{"formula": "Sr3RuO6", "sg": "R-3", "xc": "r2SCAN meta-GGA", "theoretical E_gap [eV]": 0.00}